Simulation summary

## Pb3Sc4O9 in R-3
LDA results
calculated smallest direct gap: 2.384 eV

## Hf4C3N in P4/mmm
MS0 results
density of states within about 0.2 eV of the Fermi energy: 0.168 states/eV per atom

## Pt2Au in P-3m1
AM05 results
resistivity–mean free path product in the basal plane: 4.954 10⁻¹⁶ Ω m²
ρλ along the c-axis: 8.064 10⁻¹⁶ Ω m²

## Au5Cu in P4/mmm
HSE06 results
lowest ω_opt(Γ) (< 0 if imaginary): 37.21 cm^-1